Simulation summary

According to r2SCAN, interfacial Co in the Ir(111)/Al₂O₃(0001) coincidence interface (alpha polymorph of Al₂O₃, Al-terminated) (most stable interstitial site, one solute atom per 0.77 nm², matched at 3:1 surface cells, rotated by 30°, Al2O3 strained by -1.1% and -1.1%) (remark: not checked against measurements; an idealized interface, with no sites tried inside the Al2O3; the cell's two interfaces act on each other across the thin layer) has an impurity segregation energy with respect to the substitutional position in bulk Ir (negative = attractive) of 0.52 eV.
According to r2SCAN, Ni at the Ir(111)/3C-SiC(111) coincidence interface with Si-terminated SiC (one solute atom per 0.77 nm², matched at 4:3 surface cells, rotated by 30°, SiC strained by 1.9% and 1.9%) (remark: not checked against measurements; an idealized interface, with no sites tried inside the SiC) has a min E_seg vs. substitutional solute in bulk Ir (E_seg < 0: segregation favored) of -0.31 eV.
At the r2SCAN level, zinc impurity at the CSL Σ9 (114)[1-10] symmetric tilt boundary in fcc iridium (substituting for Ir 3.4 Å from the boundary plane, one solute atom per 1.25 nm²) (remark: this method missed its lab check) shows an impurity segregation energy with respect to the substitutional position in bulk Ir (negative = attractive) of -0.31 eV.